Co2Ni (Cmcm) by DFT-r2SCAN => mean Bader effective charge Q<sub>B</sub> of Co 0.08 e, mean Bader effective charge Q<sub>B</sub> of Ni -0.16 e
Mg4AuSn (Pnma) by DFT-r2SCAN => mean Bader effective charge Q<sub>B</sub> of Mg 1.49 e, mean Bader effective charge Q<sub>B</sub> of Au -3.51 e, mean Bader effective charge Q<sub>B</sub> of Sn -2.45 e
Cs<sub>6</sub>PbS<sub>4</sub> (P6<sub>3</sub>mc, No. 186) by r²SCAN+rVV10 => mean Bader effective charge Q<sub>B</sub> of Cs 0.76 e, mean Bader effective charge Q<sub>B</sub> of Pb 0.83 e, mean Bader effective charge Q<sub>B</sub> of S -1.34 e
Rb<sub>2</sub>Ag(BF<sub>4</sub>)F<sub>2</sub> (P1, No. 1) by DFT-r2SCAN => mean Bader effective charge Q<sub>B</sub> of Rb 0.91 e, mean Bader effective charge Q<sub>B</sub> of Ag 0.71 e, mean Bader effective charge Q<sub>B</sub> of B 2.52 e, mean Bader effective charge Q<sub>B</sub> of F -0.84 e
SrLa<sub>5</sub>In<sub>6</sub> (Immm, No. 71) by DFT-r2SCAN => mean Bader effective charge Q<sub>B</sub> of Sr 1.26 e, mean Bader effective charge Q<sub>B</sub> of La 1.20 e, mean Bader effective charge Q<sub>B</sub> of In -1.21 e
HfAuIn (I4/mmm, No. 139) by DFT-r2SCAN => mean Bader effective charge Q<sub>B</sub> of Au -1.26 e, mean Bader effective charge Q<sub>B</sub> of In 0.31 e
Mo<sub>2</sub>OF<sub>8</sub> (C2/m, No. 12) by r²SCAN+U+rVV10 => mean Bader effective charge Q<sub>B</sub> of Mo 2.89 e, mean Bader effective charge Q<sub>B</sub> of O -0.93 e, mean Bader effective charge Q<sub>B</sub> of F -0.61 e
Y6SbTe2Se3 (C2/m) by r²SCAN+rVV10 => mean Bader effective charge Q<sub>B</sub> of Y 1.67 e, mean Bader effective charge Q<sub>B</sub> of Sb -1.86 e, mean Bader effective charge Q<sub>B</sub> of Te -1.47 e, mean Bader effective charge Q<sub>B</sub> of Se -1.73 e
La2Ru3Ga5 (Ibam) by DFT-r2SCAN => mean Bader effective charge Q<sub>B</sub> of La 1.48 e, mean Bader effective charge Q<sub>B</sub> of Ru -0.86 e, mean Bader effective charge Q<sub>B</sub> of Ga -0.07 e
CaIrZnIn (C2/m, No. 12) by DFT-r2SCAN => mean Bader effective charge Q<sub>B</sub> of Ca 1.39 e, mean Bader effective charge Q<sub>B</sub> of Ir -1.56 e, mean Bader effective charge Q<sub>B</sub> of Zn 0.02 e, mean Bader effective charge Q<sub>B</sub> of In 0.15 e
tellurium tetrafluoride (P2<sub>1</sub>2<sub>1</sub>2<sub>1</sub>, No. 19) by r²SCAN+rVV10 => mean Bader effective charge Q<sub>B</sub> of Te 2.81 e, mean Bader effective charge Q<sub>B</sub> of F -0.70 e
CeIrAlH<sub>2</sub> (P6<sub>3</sub>/mmc, No. 194) by DFT-r2SCAN => mean Bader effective charge Q<sub>B</sub> of Ce 1.66 e, mean Bader effective charge Q<sub>B</sub> of Ir -2.37 e, mean Bader effective charge Q<sub>B</sub> of Al 1.53 e, mean Bader effective charge Q<sub>B</sub> of H -0.41 e
Ba3PdSb2 (Pnma) by r²SCAN+rVV10 => mean Bader effective charge Q<sub>B</sub> of Ba 1.23 e, mean Bader effective charge Q<sub>B</sub> of Pd -0.78 e, mean Bader effective charge Q<sub>B</sub> of Sb -1.46 e
La<sub>4</sub>PN<sub>2</sub> (Cmcm, No. 63) by DFT-r2SCAN => mean Bader effective charge Q<sub>B</sub> of La 1.37 e, mean Bader effective charge Q<sub>B</sub> of P -1.86 e, mean Bader effective charge Q<sub>B</sub> of N -1.82 e
Rb<sub>3</sub>La<sub>3</sub>ZrTe<sub>8</sub> (R-3m, No. 166) by r²SCAN+rVV10 => mean Bader effective charge Q<sub>B</sub> of Rb 0.79 e, mean Bader effective charge Q<sub>B</sub> of La 1.75 e, mean Bader effective charge Q<sub>B</sub> of Zr 1.88 e, mean Bader effective charge Q<sub>B</sub> of Te -1.19 e
NiRh<sub>2</sub>Ir<sub>9</sub> (P4/mmm, No. 123) by DFT-r2SCAN => mean Bader effective charge Q<sub>B</sub> of Ni 0.42 e, mean Bader effective charge Q<sub>B</sub> of Rh 0.17 e, mean Bader effective charge Q<sub>B</sub> of Ir -0.09 e